Computed values

Calculations on monoclinic SnBa2Te2Se2 (P2_1/m) with r²SCAN+rVV10 shifted to the HSE06 gap yield a refractive index at 589 nm (along b) of 2.68, a refractive index at 589 nm (perpendicular to the bc plane) of 2.84 and a refractive index at 589 nm (along c) of 3.27.

With r²SCAN+rVV10, we obtain for monoclinic Ba6SbAs2P (P2_1/c) a quadrupole coupling size (As) of 38.4 MHz, a highest NQR line (As) of 20.7 MHz, a field gradient Vzz (P) of 2.29 ×10²¹ V/m² and a field gradient's asymmetry (P) of 0.89.

With hybrid DFT (HSE06), we obtain for C26H10F2N4S2 (P-1) a calculated band gap of 0.89 eV.

Calculations on triclinic selenium disulfide (P1) with r²SCAN+rVV10 shifted to the HSE06 gap yield a refractive index at long wavelengths of 2.54, an electronic permittivity of 6.43, a refractive index at 589 nm of 3.00, a birefringence at long wavelengths of 0.460, a birefringence at 589 nm of 0.914 and an onset of direct absorption at 1 per μm of 2.19 eV.

Calculations on rhombohedral Al2InRbCl8 (R-3) with r²SCAN+rVV10 yield an energy above hull of 9 meV/atom, a cohesive energy of 3.64 eV/atom and a density of 2.58 g/cm³.

With r²SCAN+rVV10, we obtain for orthorhombic RhSr3 (Cmcm) a states at the Fermi level per eV per atom of its element (Sr 4d) of 0.54 and a states at the Fermi level per eV per atom of its element (Rh 4d) of 0.31.

With DFT (r2SCAN), we obtain for rhombohedral Cu2Ra3H8 (R-3m) a hole mass (in the ab plane) of 4.9 m_e and a hole mass (along c) of 0.50 m_e.

With DFT (r2SCAN), we obtain for monoclinic Ga2LaSr (P2_1/m) a formation energy of -0.59 eV/atom.